## TiCo2Pd (P4mm)
DFT-PBE results
volume: 13.3 Å³/atom

## BiScO₃ (bismuth scandate) (P3m1, trigonal)
DFT-PBEsol results
calculated band gap: 1.40 eV